Simulation summary

According to DFT-r2SCAN, IrNiHf4 (F-43m) has a density of 14.44 g/cm³, an energy above competing phases of -15 meV/atom, a cohesive energy of 6.84 eV/atom and a states at Fermi level of 0.87 per eV per atom.

At the optB86b-vdW level, SbTe5 (P2/m) shows a formation energy of 0.0 eV per atom.

According to Boltzmann equation in the hybrid HSE06, ordered Mg0.8Hg0.2S (R3m) has a share of the lattice thermal conductivity that is tunnelling between modes at 300 K by the Boltzmann equation in HSE06 of 2.12 %, a ratio of the best direction's lattice thermal conductivity to the worst's at 300 K by the Boltzmann equation in HSE06 of 6.90, a lattice thermal conductivity in its worst direction at 300 K by the Boltzmann equation in HSE06 of 1.60 W/(m K), a mean width of the phonons, as a share of their frequency, at 300 K by the Boltzmann equation in HSE06 of 1.69 %, a mean lattice thermal conductivity at 300 K by the Boltzmann equation in HSE06 of 7.88 W/(m K) and a mean lattice thermal conductivity in HSE06 at 300 K in grains of 20 nm of 3.61 W/(m K).

At the Boltzmann equation in r2SCAN level, orthorhombic AIS shows a share of the lattice thermal conductivity that is tunnelling between modes at 300 K by the Boltzmann equation in r2SCAN of 11.51 %, a ratio of the best direction's lattice thermal conductivity to the worst's at 300 K by the Boltzmann equation in r2SCAN of 1.17, a lattice thermal conductivity in its worst direction at 300 K by the Boltzmann equation in r2SCAN of 0.82 W/(m K), a mean width of the phonons, as a share of their frequency, at 300 K by the Boltzmann equation in r2SCAN of 2.92 % and a mean lattice thermal conductivity at 300 K by the Boltzmann equation in r2SCAN of 0.88 W/(m K).

At the anisotropic Eliashberg theory in r2SCAN level, Ti2Tc3 (I4/mmm) shows a superconducting temperature by anisotropic Eliashberg theory in r2SCAN, with any correction for spin-orbit coupling of 0.0 K.

At the DFT-r2SCAN level, PdBaS2 (Cmcm) shows an electron-phonon coupling λ with 0.1 electrons per atom in r2SCAN of 0.30, a logarithmic mean energy of the phonons that couple with 0.1 electrons per atom in r2SCAN of 15.4 meV, a superconducting temperature by anisotropic theory with 0.1 electrons per atom in r2SCAN of 0.0 K and a superconducting temperature with 0.1 electrons per atom in r2SCAN of 0.0 K.

According to Meep, on r2SCAN, FeTi5Sb2 (I4/mcm) has a wire-grid extinction ratio at 365 nm of 30.3 dB and a wire-grid transmittance at 365 nm of 65 %.

At the DFT-r2SCAN level, Sn2BaO3 (C2/c) shows a shear modulus of 18 GPa and a Young's modulus of 48 GPa.

At the DFT-r2SCAN level, the (101) surface of Sr2PbO4 (Pbam) shows a surface energy of 0.8 J/m².

According to DFT-r2SCAN, Sn6Ru4Y (I-42m) has a volume of 21 Å³ per atom.

At the DFT-r2SCAN level, SnZnNi6 (P-6m2) shows a density of 9.38 g/cm³, an energy above competing phases of 33 meV/atom and a states at Fermi level of 0.68 per eV per atom.

At the DFT-r2SCAN level, ScAsO3 (R3m) (remark: without LO-TO splitting) shows a highest zone-center phonon of 750 cm⁻¹.

According to Boltzmann equation in r2SCAN, ordered Hg0.5Cd0.5Se0.5S0.5 (R3m) has a share of the lattice thermal conductivity that is tunnelling between modes at 300 K by the Boltzmann equation in r2SCAN of 5.42 %, a ratio of the best direction's lattice thermal conductivity to the worst's at 300 K by the Boltzmann equation in r2SCAN of 1.39, a lattice thermal conductivity in its worst direction at 300 K by the Boltzmann equation in r2SCAN of 0.97 W/(m K), a mean width of the phonons, as a share of their frequency, at 300 K by the Boltzmann equation in r2SCAN of 4.89 % and a mean lattice thermal conductivity in r2SCAN at 300 K of 1.22 W/(m K).

According to r2SCAN+rVV10, CuAg2SbTe4 (I-42m) has a ratio of the second-greatest to the greatest of the three principal plasma energies of 1, a share of sunlight that a flat surface absorbs of 66 %, a transmittance of daylight through a film 200 nm thick of 0.00 %, a plasmonic quality −ε1/ε2 at 555 nm of 0.00, a reflectance at 555 nm of 34 % and a contrast of the reflectance between polarisations at 555 nm of 4 points.

According to r2SCAN+rVV10, cuprous telluride (Cu2Te) (C2/m) has a shear modulus of 22 GPa and a Young's modulus of 55 GPa.

According to DFT-r2SCAN, Cu7Pt (Fm-3m) has a magnetic moment of 0.0 μB per atom.

At the the Bethe-Salpeter equation (on r2SCAN's bands) level, Tl2Ca3I8 (R-3m) shows a binding energy of the lowest singlet exciton by the Bethe-Salpeter equation of 0.667 eV, a height of the first bright exciton above the lowest singlet of 0.000 meV, a separation of the lowest singlet from the first that isn't dark of 0.000 meV, a total oscillator strength of the first bright exciton of 2.31 per nm³, a best-polarised oscillator strength of the first bright exciton of 3.47 per nm³ and a height of the lowest singlet exciton above the lowest triplet of 439.4 meV.

At the Meep, on r2SCAN level, Mg23La6P (Fm-3m) shows a wire-grid extinction ratio at 193 nm of 0.2 dB and a wire-grid transmittance at 193 nm of 22 %.

According to DFT-r2SCAN, Co6Pa2C (Fm-3m) has a formation energy of -0.1 eV per atom.

At the an independent-particle absorption spectrum (r2SCAN, shifted to HSE06's gap) level, In2AgAsTe2 (I-4m2) shows a computed height of the onset of absorption above the band gap of 0.06 eV, a birefringence at 589 nm of 0.517 and a refractive index at 589 nm of 3.35.

According to DFT-r2SCAN, KSi (I41/acd) has a formation energy of -0.1 eV per atom.

At the DFT-PBEsol level, the (11-23) surface of Cu5Ge (R32) shows a surface energy of 1.4 J/m².

According to r2SCAN+D4, NbTe5 (Cmcm) has a largest atomic moment of 0.51 μB, a magnetisation of 0.00 T, a size of the spin polarisation at Fermi level of 0.00 % and a lead of parallel spins over the best other order of -10 meV per magnetic atom.

According to DFT-HSE06, AlBN2 (Pmc21) has a computed least direct gap of 6.09 eV, a density of 3.43 g/cm³ and an energy above competing phases of 291 meV/atom.